formula, case, functional, remark, result
tetragonal dimolybdenum nitride (001)/orthorhombic tetraindium triselenide (010) stack, -, r²SCAN+rVV10, -, shortest nearest-neighbor distance across the interface 2.73 angstrom; interface dipole potential step ΔV -0.35 eV
Cr in W at 500 K, -, r2SCAN, -, free energy of grain boundary segregation -0.612 eV; minimum segregation energy -0.656 eV; volume change per solute atom -3.811 Å3
monolayer WS2 on As(01-12), -, r²SCAN+rVV10, -, unrelaxed separation energy per unit area 0.376 J/m^2; equilibrium interlayer distance d_eq 3.259 angstrom; work function Φ of the contact 4.578 eV; vacuum level (VL) shift due to the added sheet -0.109 eV
tetragonal zinc cyanamide (110) on an orthorhombic YCuS2(100) substrate, -, r²SCAN+rVV10 with HSE06 band edges, -, hole barrier from ZnCN2 into YCuS2 -1.14 eV; electron barrier from YCuS2 into ZnCN2 1.13 eV
ScRu/gallium nitride (0001) interface, -, r2SCAN, -, energy per unit interface area 0.90 J/m^2
cubic tantalum carbide (100)/cubic ErAuSn(100) stack, -, r²SCAN+rVV10, -, shortest nearest-neighbor distance across the interface 2.19 angstrom; interface dipole potential step ΔV -0.28 eV
Si→In substitution at the NiSi(100)/Si(111) junction interface, 1.3×10¹⁴ cm⁻², r2SCAN, an idealized interface; this method failed its lab check, electron Schottky barrier height 0.32 eV; Schottky barrier height for holes 0.45 eV
"crystalline IrNi/hafnium silicate interface, with 7 interfacial O atoms per nm²", -, r2SCAN, a learned potential made the glass; this method failed its lab check, effective work function (EWF) 6.096 eV
CsCl-type PrMg(100)/tetragonal barium titanate (100) stack, -, r²SCAN+rVV10, -, shortest nearest-neighbor distance across the interface 2.53 angstrom; interface dipole potential step ΔV -1.68 eV
titanium nitride (001)/Y-terminated yttrium diboride (0001) interface, -, r²SCAN+rVV10, -, interlayer distance at the interface 2.56 angstrom
gold diantimonide/germanium(100) interface, -, r²SCAN with HSE06 band edges, this method failed its lab check, Schottky barrier Φ_n 0.63 eV; Schottky barrier Φ_p 0.03 eV
SrHf0.5Sn0.5O3/K0.5Ag0.5NbO3 interface grown on K0.5Ag0.5NbO3(001), -, a dielectric-dependent hybrid + SOC, this method failed a lab check: barrier for electrons, electron barrier from SrHf0.5Sn0.5O3 into K0.5Ag0.5NbO3 -3.273 eV
orthorhombic zirconium digermanide (010)/titanium dioxide (112) (I4_1/amd) stack, -, r²SCAN+rVV10, this method failed a lab check: work of separation, work of separation (WoS) 1.93 J/m^2
LaZn on AlGaN2(000-1), -, r2SCAN, -, energy per unit interface area -0.06 J/m^2
PtSn/β-Ga2O3(100) interface, -, r2SCAN, -, energy per unit interface area 1.50 J/m^2
body-centered cubic tantalum(110)/o-Zr3N4(101) Schottky contact, -, r²SCAN+rVV10 with HSE06 band edges, this method failed a lab check: a barrier's change between two metals on one substrate, Schottky barrier Φ_n -0.05 eV; Schottky barrier Φ_p 2.01 eV
Pd(111) on Si-ended Ti3SiC2(0001) (312 MAX structure), -, r²SCAN+rVV10, this method failed its lab check, interfacial cleavage energy 4.85 J/m^2; adhesion energy W_ad (capped at twice the metal's surface energy) 3.78 J/m^2; Young–Dupré contact angle 0 °
cubic tantalum carbide (100)/B2 TbZn(100) stack, -, r²SCAN+rVV10, -, work of separation (WoS) 2.74 J/m^2; shortest nearest-neighbor distance across the interface 2.50 angstrom; contact potential V_c 0.47 eV
crystalline ruthenium/hafnium oxide interface, -, r²SCAN with HSE06 band edges, a learned potential made the glass; doubtful, Schottky barrier Φ_p 3.415 eV
CaFe2O4-type strontium yttrium oxide (100)/rhombohedral chromium germanium telluride (0001) stack, -, r²SCAN+rVV10, -, work of separation (WoS) 0.33 J/m^2; shortest nearest-neighbor distance across the interface 3.30 angstrom; interface dipole potential step ΔV -0.55 eV
B2 SmRh(110)/cubic aluminum arsenide (110) Schottky contact, -, r²SCAN+rVV10 with HSE06 band edges, this method failed a lab check: a barrier's change between two metals on one substrate; 4f levels left out, Schottky barrier Φ_n 0.60 eV; Schottky barrier Φ_p 1.38 eV
MgCu2-type NdPt2(110)/rock-salt niobium nitride (100) stack, -, r²SCAN+rVV10, -, work of separation (WoS) 2.23 J/m^2; shortest nearest-neighbor distance across the interface 2.20 angstrom; contact potential V_c 0.77 eV
fcc nickel(100)/cubic zirconium nitride (100) stack, -, r²SCAN+rVV10, -, work of separation (WoS) 3.09 J/m^2; shortest nearest-neighbor distance across the interface 2.08 angstrom; contact potential V_c 2.99 eV
hexagonal beryllium oxide (11-20) on a hexagonal CaAgP(10-10) substrate, -, r²SCAN+rVV10 with HSE06 band edges, -, hole barrier from BeO into CaAgP -5.27 eV; electron barrier from CaAgP into BeO 4.18 eV